Simulation summary

formula & space group & case & functional & computed E$_{g}$ [eV] \\
\hline
InHgAsS$_{3}$ & Cc, monoclinic & (001)-plane biaxial strain: -0.75% & HSE06@PBE & 1.44 \\